First-principles data

compound; space group; case; theory; result
cubic AuAgTa6; Pm-3; -; r2SCAN; "volumetric mass density 16.31 g/cm³; formation energy with respect to competing phases 163 meV/atom; cohesive energy per atom 6.66 eV per atom; N(EF) 1.55 per eV per atom"
tetragonal Al8CoTa2; P4/mmm; -; r2SCAN, from the Fermi surface; mean plasma energy ħω_p 4.77 eV
Cd3Te2Se; Imm2; -; r2SCAN+rVV10; heat of formation -0.6 eV per atom
SrZn(OH)4·H2O; P-1; -; r2SCAN+rVV10; heat of formation -1.5 eV per atom
monoclinic Sn3Zn2O8; C2/m; -; HSE06; theoretical minimum direct band gap 3.25 eV
orthorhombic NiFe2; Cmcm; -; r2SCAN; "maximum atomic magnetic moment μ_max 3.05 μB; saturation magnetisation μ_0M_s 2.20 T; absolute DOS spin polarization at EF 34 %; ferromagnetic stabilization energy relative to the lowest competing magnetic order 97 meV per magnetic atom"
orthorhombic Zr2MgO5; Cmcm; -; r2SCAN; ion-clamped dielectric constant (r²SCAN) 3.73
orthorhombic CaSbO2Cl; Cmcm; -; G0W0@r2SCAN, with spin-orbit coupling where it matters, averaged at 300 K, over all directions; average effective mass of holes in one-shot GW 1.987 mₑ
monoclinic ScY3S6; P2_1/m; -; r2SCAN+rVV10; magnetic moment per atom 0.0 Bohr magnetons per atom
cubic Sc3SbTe3; Pm-3m; -; r2SCAN; heat of formation -1.2 eV per atom
orthorhombic CdMgO2; Pna2_1; temperature: 900, bands: hse06, carriers: electrons, doping: 19; AMSET without the carriers' screening of phonons (r2SCAN's bands fitted to HSE06's, with spin-orbit coupling); "AMSET electron drift mobility at T = 900 K 15 cm² V⁻¹ s⁻¹; second-best-axis μn at 900 K computed with AMSET 15 cm² V⁻¹ s⁻¹; fraction of electron scattering due to polar phonons in the pure crystal at 900 K 90 %; polar optical phonon scattering rate of electrons in the pure crystal at 900 K 303.7 per ps; AMSET carrier mobility at an n-type doping level of 10¹⁹ cm⁻³ and T = 900 K 14 cm² V⁻¹ s⁻¹; electrical conductivity at an electron concentration of 10¹⁹ cm⁻³ and 900 K (AMSET) 22 S/cm"
tetragonal HfMgLi2S4; I-4m2; -; AMSET without the carriers' screening of phonons (r2SCAN's bands fitted to HSE06's, with spin-orbit coupling); "AMSET electron drift mobility at T = 600 K 13 cm² V⁻¹ s⁻¹; AMSET-calculated power factor (PF) at 600 K, maximised over electron concentration 5.5 μW/(cm K²); n-type Seebeck coefficient S (10¹⁹ cm⁻³, 600 K, AMSET) -343 μV K⁻¹; zT_max (n-type, 600 K, assumed κ_lat) 0.26; second-best-axis μn at 600 K computed with AMSET 19 cm² V⁻¹ s⁻¹; polar optical phonon scattering rate of electrons in the pure crystal at 600 K 363.3 per ps"
tetragonal Zn2SeS; P-4m2; -; r2SCANh, of the electrons alone, at long wavelengths; "birefringence δ 0.001; index of refraction (n) 2.371"
triclinic Nb5InCa10O24; P-1; start: r²SCAN, carriers: electrons; G0W0@r2SCAN, with spin-orbit coupling where it matters, averaged at 300 K, over all directions; average electron effective mass (G0W0) 1.41 mₑ
perfluoropentacene (tetradecafluoropentacene); P2_1/c; -; BSE on r2SCAN; "linear dichroism in F K-edge XAS 3.59 Mb; energy of the first F K-edge peak below the conduction band minimum (BSE) 1.5 eV"
monoclinic InLa3Te2; C2/m; -; r2SCAN; magnetic moment per atom 0.0 Bohr magnetons per atom
CaMnSnO4; Pmc21; gap: own, wavelength: 589, thickness: 50; r2SCAN+U with independent particles and r2SCAN+U's gap; "polarization-dependent absorption edge shift 0.24 eV; α(589 nm) 0.25 per μm; maximum theoretical power conversion efficiency (PCE) of a solar absorber layer 50 nm thick 1.3 %; high-frequency dielectric constant ε∞ in the independent-particle approximation 4.13"
cubic Ca3SrO4; Pm-3m; -; r2SCAN0; volume 15 Å^3/atom
Y2TeS2; Immm; -; AMSET without the carriers' screening of phonons (r2SCAN's bands fitted to HSE06's, with spin-orbit coupling); "fraction of electron scattering due to polar phonons in the pure crystal at 900 K 95 %; thermoelectric power factor (PF) anisotropy ratio, best/worst axis, with electron doping optimised for the best axis (AMSET, T = 900 K) 1.6; AMSET-calculated best-axis power factor (PF) at 900 K, maximized over electron concentration 15.4 μW/(cm K²); electrical conductivity at an electron concentration of 10¹⁹ cm⁻³ and 900 K (AMSET) 10 S/cm; AMSET carrier mobility at an n-type doping level of 10¹⁹ cm⁻³ and T = 900 K 6 cm² V⁻¹ s⁻¹"
K2BaO2; P-3m1; -; HISS; "theoretical electronic band gap at the HISS level 4.31 eV; offset of the lowest direct gap above the band gap calculated with HISS 0.40 eV"
orthorhombic Cd2MgSe3; Imm2; -; a photodiode's simulation (drift-diffusion, with HSE06's gap and carriers and r2SCAN+rVV10's spectrum); "efficiency-bandwidth product 0.00 GHz; quantum efficiency under 850 nm illumination 0.00 %"
orthorhombic ZnY2S; Cmcm; -; r2SCAN; bulk modulus K 80 GPa
tetragonal Bi2NiSc4 (110); I4/mcm; non-spin-polarized; r2SCAN; workfunction 4.8 eV
monoclinic Cu3Ca2Si5; Pm; -; r2SCAN; heat of formation -0.3 eV per atom